DFT results

Calculations on an O atom (neighbours Zn at 1.82 Å (which has 4 O), Zn at 1.89 Å (4 O), Zn at 1.91 Å (4 O); 2.63 Å from the defect) at an O vacancy (charge +2; the missing O was bonded to 1 Ga and 2 Zn; nearest metals Zn at 1.9 Å, Ga at 2.4 Å, Zn at 2.5 Å, Ga at 2.8 Å and Zn at 3.6 Å) in a-InGaZnO (In:Ga:Zn = 1:3:6) with HSE06 on r²SCAN geometries (remark: such values missed their lab check; a learned potential made the glass) yield a ¹⁷O NMR quadrupolar coupling parameter C_Q of 4.76 MHz and an EFG asymmetry parameter η of 0.10.